Calculated properties

Within rVV10, C6H10N2O4 [Ibam] is found to have a harmonic average of the effective mass of holes over crystal directions of 3.829 m_0.
InF3 [R-3c] (biaxial ε∥ = -3%, (0001) plane) was studied in LDA (remark: doubtful), where its harmonic average of the effective mass of holes over crystal directions equals 4.576 m_0.
Within GGA-PBEsol, Al4GaPAs4 [R3m] is found to have a harmonic average of the effective mass of holes over crystal directions of 0.218 m_0.
double perovskite La2MgGeO6 (biaxial ε∥ = -1%, (0001) plane) was studied in WC (remark: doubtful), where its harmonic average of the effective mass of holes over crystal directions equals 1.721 m_0.